First-principles data

[LDA] cobalt hafnium silicide Co2HfSi2 (#139), (100) surface, slab thickness = 7.4 Å (remark: doubtful: it includes the strain energy of another functional's geometry): surface energy = 3.01 J m⁻²
[PBE+D4] In2AsSb (#31), (100) surface, slab thickness = 4.5 Å (remark: doubtful: it includes the strain energy of another functional's geometry): surface energy = 0.49 J m⁻²
[PBEsol] Al3As2Bi (#119), (100) surface, slab thickness = 10.4 Å: avg. NN distance r_NN = 2.496 Å, film thickness (nucleus to nucleus) = 9.297 Å, shortest interatomic contact = 2.424 Å
[PBE] In2PAs (R3m), Pb substituting for In (next to 3 As and 1 P), under +3% of biaxial strain in the (0001) plane ({111} on the underlying cubic axes), 1 in 14: length of lattice vector a = 4.412 Å, cell parameter along the c axis = 20.84 Å, mean dopant–neighbour distance over the 4 closest atoms = 2.773 Å, relative variation of the volume per atom = 0.590 %